Simulation summary

formula	symmetry	case	theory	remark	result	observed
LaPtCuSn2	No. 11	-	r²SCAN	-	mean atomic volume 22.1 Å³ per atom	-
HfNb2Mo	Fm-3m	(210) surface	r²SCAN	-	specific surface energy 2.27 J m⁻²	-
gadolinium orthoferrite (GdFeO3)	-	-	r²SCAN	the magnetic order is undecided	max. atomic moment 6.85 μB; magnetic polarization J 0.00 T; E(lowest non-FM order) − E(FM) -150 meV per magnetic atom	saturation magnetisation = 0.0094 T (orthoferrite, weak net moment)
Mn5Ge	No. 164	-	r²SCAN	-	K0 82 GPa	-
TaNb4C4	No. 87	-	r²SCAN	-	net magnetic moment μ 0.00 μB per atom	-
SrCrReO6	No. 149	-	r²SCAN	-	ΔEf -2.35 eV/atom	-
BiScS3	No. 161	-	r²SCAN	-	ρ_calc 4.84 g/cc; formation energy with respect to competing phases 38 meV per atom; cohesive energy per atom 4.31 eV/atom	-
CaYO(BO3)	Pnma	-	r²SCAN	-	optical dielectric constant calculated with r2SCAN 3.14	-